Computed values

Calculations on the (213) face of MgTiPt2 (I4/mmm) with r²SCAN yield a work function of 4.12 eV.

Calculations on InSb (R-3m) with r2SCAN+rVV10 yield an E_form of -0.09 eV per atom. Measurements on InSb (F-43m) find a formation enthalpy of -7.44 kcal/mol (298 K).

With HSE06+D3, we obtain for BiInF6 (R-3) a theoretical band gap of 5.75 eV.

With r²SCAN, we obtain for Ba2AgBiO6 (Fm-3m) a volume of 15.0 Å³/atom.

With r²SCAN, we obtain for ThMo6As2Te6 (R-3) a volume of 23.7 Å³/atom.

With r²SCAN, we obtain for In18WN20 (P2_1/m) a volume of 15.8 Å³/atom.

With PBEsol, we obtain for ThSiS4 (I-42d) a total magnetic moment per atom of 0.00 Bohr magnetons per atom.

With r²SCAN, we obtain for sodium antimony disulfide (R3) a total magnetic moment per atom of 0.00 Bohr magnetons per atom.